Calculated properties

hexagonal ordered InSe0.75S0.25 (space group P-6m2)
functional: PBE+D3
CBM effective mass: 0.08 m0

monoclinic SnPtS4 (space group P2/m)
functional: PBE+D3(BJ)
CBM effective mass: 0.45 m0

GaAlAs2 (space group P3m1)
functional: MS2
CBM effective mass: 0.09 m0

rhombohedral PbAl2B2O7 (space group R32)
functional: DFT (r2SCAN)
CBM effective mass: 1.66 m0

tetragonal Ba2ScGaO4F2 (space group I4/mmm)
functional: DFT (PBEsol)
CBM effective mass: 0.48 m0

ZrTi3O8 (space group P2), +1.6% uniaxial strain along [001], other dimensions held
functional: DFT (PBEsol)
remark: doubtful
CBM effective mass: 3.68 m0

cubic Cs3ScCl6 (space group Fm-3m)
functional: BLYP
remark: doubtful
CBM effective mass: 2.83 m0

PbZnTe2 (space group R3m)
functional: DFT (PBE)
CBM effective mass: 0.42 m0